revTPSS run on NbWPtAl3 in R3m (remark: doubtful: it includes the strain energy of another functional's geometry) finished: energy of mixing ΔE_mix (reference states: W2PtAl3 and Nb2PtAl3, both in space group R-3m) = -29.74 meV per atom